Simulation summary

We ran r²SCAN+rVV10 on a free-standing HfO$_{2}$ slab (parent phase: polar orthorhombic Pca21, orientation: (111), cation layers: 4) (polar axis: c, supercell: 1×2, negative-to-positive face transfer: 1 O²⁻ per 90 Å²) (remark: not checked against measurements) and found that its mean d(M–O_2c) at the P⁻ surface is 2.00 angstrom, its mean net atomic charge from Bader analysis for oxygen bonded to 2 cations on the face at the negative end of the polarisation is -1.27 e, its mean d(M–O_3c) at the P⁻ surface is 2.15 angstrom, its mean net atomic charge from Bader analysis for oxygen bonded to 3 cations on the face at the negative end of the polarisation is -1.33 e, its mean d(M–O_4c) at the P⁻ surface is 2.17 angstrom and its mean net atomic charge from Bader analysis for oxygen bonded to 4 cations on the face at the negative end of the polarisation is -1.34 e.

When a free-standing (100)-oriented anatase TiO$_{2}$ film (I41/amd, 8 cation layers thick) (relaxed in-plane lattice parameters, as-cut surface areas, clean surfaces) is calculated with r²SCAN+rVV10 (remark: not checked against measurements), the avg. bond length of surface O (CN = 2) is 1.83 angstrom, the mean Bader charge of 2-coordinate oxygen at the surface is -1.02 e, the avg. bond length of surface O (CN = 3) is 1.99 angstrom and the mean Bader charge of 3-coordinate oxygen at the surface is -1.24 e.

When a free-standing ZrO$_{2}$ slab (parent phase: polar orthorhombic Pca21, orientation: (100), cation layers: 5) (polar axis ∥ c, adsorbate-free) is calculated with r²SCAN+rVV10 (remark: not checked against measurements; it may have no barrier to the lower form; only metastable), the avg. bond length of surface O (CN = 2) is 2.02 angstrom, the mean Bader charge of 2-coordinate oxygen at the surface is -1.27 e, the avg. bond length of surface O (CN = 3) is 2.11 angstrom, the mean Bader charge of 3-coordinate oxygen at the surface is -1.32 e, the avg. bond length of surface O (CN = 4) is 2.24 angstrom and the mean Bader charge of 4-coordinate oxygen at the surface is -1.35 e.

When a free-standing (010) film of 8 cation layers cut from non-polar orthorhombic (Pbcn) Hf0.5Zr0.5O2 (indexed on a 4.9 × 5.7 × 5.2 Å cell, Hf and Zr in alternate planes, bare) is calculated with r²SCAN+rVV10 (remark: not checked against measurements), the mean d(M–O_2c) on the lower-E$_{vac}$ face is 2.01 angstrom, the average Bader charge of O bonded to 2 cations at the surface with the lower vacuum level is -1.27 e, the mean d(M–O_3c) on the lower-E$_{vac}$ face is 2.08 angstrom and the average Bader charge of O bonded to 3 cations at the surface with the lower vacuum level is -1.32 e.

When an isolated slab of 6 cation layers cleaved from bulk α-Al$_{2}$O$_{3}$ (corundum, R$\bar{3}$c) along the (11$\bar{2}$0) plane (indices based on a 4.8 × 4.8 × 13.0 Å unit cell, bare surfaces) is calculated with r²SCAN+rVV10 (remark: not checked against measurements), the avg. bond length of surface O (CN = 2) is 1.73 angstrom, the mean Bader charge of 2-coordinate oxygen at the surface is -1.62 e, the avg. bond length of surface O (CN = 3) is 1.84 angstrom, the mean Bader charge of 3-coordinate oxygen at the surface is -1.65 e, the avg. bond length of surface O (CN = 4) is 1.96 angstrom and the mean Bader charge of 4-coordinate oxygen at the surface is -1.68 e.

When an unsupported orthorhombic SnO$_{2}$(001) film (α-PbO$_{2}$ type, Pbcn, 5 cation layers) (indices based on a 4.7 × 5.7 × 5.2 Å unit cell, bare surfaces) is calculated with r²SCAN+rVV10 (remark: not checked against measurements), the avg. bond length of surface O (CN = 2) is 1.99 angstrom, the mean Bader charge of 2-coordinate oxygen at the surface is -1.20 e, the avg. bond length of surface O (CN = 3) is 2.13 angstrom and the mean Bader charge of 3-coordinate oxygen at the surface is -1.26 e.